Simulation summary

* glassy ZrF$_{4}$, ligand transfer F* + SiHCl(CH3)2 → Cl* + SiHF(CH3)2, which hands Cl to a top Zr atom (originally bonded to 6 F), 1.39 nm² cell: r2SCAN+rVV10 (remark: one site of one small amorphous model) Cl-Zr separation at the saddle point (bond formed in the reaction) 2.49 Å, Si-F separation at the saddle point (bond formed in the reaction) 1.94 Å, Si-Cl separation at the saddle point (bond broken in the reaction) 2.52 Å, F-Zr separation at the saddle point (bond broken in the reaction) 2.06 Å, lower bound on the imaginary frequency of the transition state 169 cm^-1